DFT results

trigonal ScZrN in P3m1, No. 156 was studied in r2SCAN, where its magnetic moment equals 0.08 μB per atom.
Within r2SCAN, tetragonal YCoSi in P4/nmm, No. 129 is found to have a magnetic moment of 0.00 μB per atom.
Within r²SCAN+rVV10, ZnFeAuSe3 in P222 is found to have a magnetic moment of 0.00 μB per atom.
Within r2SCAN, hexagonal Zr$_2$WRe$_3$ in P6$_3$/mmc, No. 194 is found to have a magnetic moment of 0.00 μB per atom.
Within r²SCAN+rVV10, tetragonal AgPtSe$_2$ in I4$_1$/amd, No. 141 is found to have a magnetic moment of 0.00 μB per atom.
Within r²SCAN+U, monoclinic SrMnWO$_6$ in P2/c, No. 13 is found to have a magnetic moment of 0.00 μB per atom.
Within r2SCAN, trigonal ordered Sc$_{0.5}$In$_{0.5}$N in P3, No. 143 is found to have a magnetic moment of 0.00 μB per atom.
Within r2SCAN, calcite-type sodium nitrate is found to have a magnetic moment of 0.00 μB per atom.
monoclinic Ru$_2$WO$_7$ in Pc, No. 7 was studied in r²SCAN+rVV10, where its magnetic moment equals 0.00 μB per atom.
orthorhombic CaMg$_2$Te$_3$ in Cmc2$_1$, No. 36 was studied in r2SCAN, where its magnetic moment equals 0.00 μB per atom.
monoclinic TaSi in Cm, No. 8 was studied in r2SCAN, where its magnetic moment equals 0.00 μB per atom.
monoclinic RuIrO$_3$(TeO$_3$) in P2$_1$, No. 4 was studied in r²SCAN+rVV10, where its magnetic moment equals 0.00 μB per atom.
Within r2SCAN, orthorhombic MgSc$_2$S$_4$ (magnesium scandium sulfide) in Imma, No. 74 is found to have a magnetic moment of 0.00 μB per atom.
orthorhombic Co$_3$SnSi in Pmmm, No. 47 was studied in r2SCAN, where its magnetic moment equals 0.29 μB per atom.
monoclinic Nb$_{12}$CrGa$_5$C$_6$ in Cm, No. 8 was studied in r2SCAN, where its magnetic moment equals 0.00 μB per atom.
Within r²SCAN+rVV10, monoclinic Sn$_2$VO$_3$(BO$_3$) in Pc, No. 7 (remark: the magnetic order is undecided) is found to have a magnetic moment of 0.19 μB per atom.
Within r²SCAN+U, Ra2MoO4 in Pnma is found to have a magnetic moment of 0.00 μB per atom.
Within r²SCAN+rVV10, triclinic GdBi$_3$O$_6$ in P$\bar{1}$, No. 2 is found to have a magnetic moment of 0.00 μB per atom.
Within r2SCAN, rocksalt chromium(II) sulfide is found to have a magnetic moment of 0.00 μB per atom.
tetragonal La$_2$CoSb$_3$ in P4mm, No. 99 was studied in r²SCAN+rVV10 (remark: the magnetic order is undecided), where its magnetic moment equals 0.23 μB per atom.
tetragonal CrMo$_2$O$_6$ in P4$_2$/mnm, No. 136 was studied in HSE06, where its magnetic moment equals 0.00 μB per atom.
monoclinic AuF6Y in C2/m was studied in r2SCAN, where its magnetic moment equals 0.00 μB per atom.
Within r²SCAN+rVV10, trigonal ordered Sr$_{0.5}$Ca$_{0.5}$AuAs in P$\bar{3}$m1, No. 164 is found to have a magnetic moment of 0.00 μB per atom.
Within r2SCAN, monoclinic TiSi$_2$N$_4$ in P2$_1$/m, No. 11 is found to have a magnetic moment of 0.00 μB per atom.
Within r²SCAN+rVV10, triclinic LaWO$_5$ in P$\bar{1}$, No. 2 is found to have a magnetic moment of 0.00 μB per atom.
orthorhombic La$_3$Mn$_2$N$_5$ in Immm, No. 71 was studied in r2SCAN, where its magnetic moment equals 0.00 μB per atom.
Li2MgAs2 in P4/mbm was studied in r²SCAN+rVV10, where its magnetic moment equals 0.00 μB per atom.
Within r²SCAN+U, tetragonal Li$_4$Mn$_9$Fe$_2$GeO$_{16}$ in P$\bar{4}$m2, No. 115 (remark: the magnetic order is undecided) is found to have a magnetic moment of 0.78 μB per atom.
tetragonal Ni$_4$Pd$_{11}$ZnSe$_2$ in P4/mmm, No. 123 was studied in r2SCAN (remark: the magnetic order is undecided), where its magnetic moment equals 0.27 μB per atom.
Within r²SCAN+rVV10, monoclinic YAl$_3$Se$_6$ in C2/c, No. 15 is found to have a magnetic moment of 0.00 μB per atom.
Within r²SCAN+rVV10, TlPbOF in P4/nmm is found to have a magnetic moment of 0.00 μB per atom.
Within r²SCAN+U, In2TiF6 in C2/m is found to have a magnetic moment of 0.00 μB per atom.